Task: estimate the HSE06 result for Sb substituting for Sn (site 2 of 2) in Sn2BiTaO6 in R3 (1 in 8) (remark: doubtful: it includes the strain energy of another functional's geometry).
Answer: energy of substitution 2.23 eV

Q: What does AM05 give for SrLaAgSSe2 in Cmcm?
A: The calculated maximum bandgap in the neighbourhood of the Fermi energy is 1.664 eV and the calculated ε(lowest unoccupied) − ε(highest occupied) is 1.664 eV.

Task: estimate the LDA result for Sn2AuNi2Sb2(0001) surface in R-3m, no. 166 (thickness t = 8.8 Å).
Answer: surface energy 0.83 J m⁻²

Q: What does r²SCAN give for ScTe2 in Immm?
A: The K0 is 52 GPa.

Q: What does r²SCAN give for SnCoHf2(100) surface in P21/m, no. 11 (thickness t = 16.3 Å)?
A: The electron work function is 4.31 eV.

Q: What does HISS give for a neutral selenium-site vacancy in a sheet of PdSeO3 (40-atom supercell) (remark: doubtful)?
A: The ionization potential (IP) is 7.21 eV.

Task: estimate the r²SCAN result for the (001) surface of Mg5Au6Ga in Immm (13.9 Å film).
Answer: mean density of states in a window of roughly ±0.2 eV centred on EF 0.282 states/eV per atom

Task: estimate the vdW-DF3-opt1 result for Cu3Zr4(101) surface in I4/mmm, no. 139 (thickness t = 12.7 Å).
Answer: mean density of states in a window of roughly ±0.2 eV centred on EF 0.861 states/eV per atom

Task: estimate the LDA result for a neutral In vacancy (site 2 of 4) in In4Ga3P2As5 in R3m (42-atom cell, from the pure elements) (remark: doubtful: it includes the strain energy of another functional's geometry).
Answer: formation energy 3.14 eV

Task: estimate the r²SCAN result for La substituting for Ba in Ba2CaReO6 in Fm-3m (1 in 8).
Answer: mean density of states in a window of roughly ±0.4 eV centred on EF 0.548 states/eV per atom

Task: estimate the PET-MAD-S 1.6 (machine-learned potential) result for V3Si4Ge2 in C2, no. 5.
Answer: K0 164 GPa

Task: estimate the r²SCAN result for neutral antisite sulfur on the lead sublattice (site 2 of 2) in Sn3Pb3S4Se2 in P-1, no. 2 (36-atom supercell).
Answer: calculated maximum bandgap in the neighbourhood of the Fermi energy 0.357 eV and calculated ε(lowest unoccupied) − ε(highest occupied) 0.357 eV